Computed values

GAM gives tetragonal Ta8VCrC8 [P4/m] (remark: doubtful: it includes the strain energy of another functional's geometry) a ΔE_mix vs. I4/m Ta4CrC4 and I4/m Ta4VC4 of -1.910 meV/atom.